First-principles data

GaN, tantalum at an interstitial site, charge +3, no free-carrier scattering, 1e20 defects/cm³, 300 K, relaxation-time approximation by HSE06 (partly with r2SCAN force constants) + T-matrix and Boltzmann transport (remark: the same calculation in r2SCAN missed its lab check on dopants that give free carriers; the defect's scattering is probably a little low; rough, as a distortion around the defect is nearly unstable) -> cut-off frequency below which phonon modes account for 50% of the lattice heat conduction 2.7 THz, phonon mean free path at 50% cumulative thermal conductivity 66 nm
ZnO, molybdenum on the zinc site, charge +3, 1 unpaired electron, no free-carrier scattering, 1e20 defects/cm³, 300 K, relaxation-time approximation by r2SCAN + T-matrix and Boltzmann transport (remark: this method missed its lab check on dopants that give free carriers; the defect's scattering is probably a little low; leaves out scattering by the defect's spin or reorientation) -> cut-off frequency below which phonon modes account for 50% of the lattice heat conduction 2.1 THz, phonon mean free path at 50% cumulative thermal conductivity 40 nm
cubic BAs, molybdenum at an interstitial site, neutral, 1e20 defects/cm³, 300 K, relaxation-time approximation by PBEsol (partly with r2SCAN force constants) + T-matrix and Boltzmann transport (remark: the same calculation in r2SCAN missed its lab check; from a small supercell, whose images affect the defect strongly; the force constants are rough) -> cut-off frequency below which phonon modes account for 50% of the lattice heat conduction 1.3 THz, phonon mean free path at 50% cumulative thermal conductivity 1600 nm
3C-SiC (space group F-43m), interstitial N, charge +1, 2 unpaired electrons, no free-carrier scattering, 1e20 defects/cm³, 300 K, relaxation-time approximation by r2SCAN + T-matrix and Boltzmann transport (remark: this method missed its lab check on dopants that give free carriers; the defect's scattering is probably a little low; leaves out scattering by the defect's spin or reorientation; may not be converged in the phonon mesh) -> cut-off frequency below which phonon modes account for 50% of the lattice heat conduction 3.0 THz, phonon mean free path at 50% cumulative thermal conductivity 1100 nm
bromellite (BeO), arsenic at an interstitial site, charge +3, no free-carrier scattering, 1e20 defects/cm³, 300 K, relaxation-time approximation by PBEsol (partly with r2SCAN force constants) + T-matrix and Boltzmann transport (remark: the same calculation in r2SCAN missed its lab check on dopants that give free carriers; the defect's scattering is probably a little low) -> cut-off frequency below which phonon modes account for 50% of the lattice heat conduction 8.0 THz, phonon mean free path at 50% cumulative thermal conductivity 26 nm
ZnTe (space group F-43m), Ga on Zn's site, charge +1, no free-carrier scattering, 1e20 defects/cm³, 300 K, relaxation-time approximation by PBEsol (partly with r2SCAN force constants) + T-matrix and Boltzmann transport (remark: the same calculation in r2SCAN missed its lab check on dopants that give free carriers; the defect's scattering is probably a little low) -> cut-off frequency below which phonon modes account for 50% of the lattice heat conduction 0.90 THz, phonon mean free path at 50% cumulative thermal conductivity 560 nm
zinc-blende GeSi (space group F-43m), cobalt on the germanium site, ordered model, neutral, 1 unpaired electron, 1e20 defects/cm³, 300 K, relaxation-time approximation by PBEsol (partly with r2SCAN force constants) + T-matrix and Boltzmann transport (remark: the same calculation in r2SCAN missed its lab check; leaves out scattering by the defect's spin or reorientation; rough, as its electronic state depends on the k-points; the real, disordered material conducts heat much less well) -> cut-off frequency below which phonon modes account for 50% of the lattice heat conduction 2.2 THz, phonon mean free path at 50% cumulative thermal conductivity 120 nm
c-BN, iron at an interstitial site, charge -1, 1 unpaired electron, no free-carrier scattering, 1e20 defects/cm³, 300 K, relaxation-time approximation by PBEsol (partly with r2SCAN force constants) + T-matrix and Boltzmann transport (remark: the same calculation in r2SCAN missed its lab check on dopants that give free carriers; the defect's scattering is probably a little low; leaves out scattering by the defect's spin or reorientation; may not be converged in the phonon mesh; from a small supercell, whose images affect the defect strongly; sensitive to a small gap between the defect's levels) -> cut-off frequency below which phonon modes account for 50% of the lattice heat conduction 9.5 THz, phonon mean free path at 50% cumulative thermal conductivity 60 nm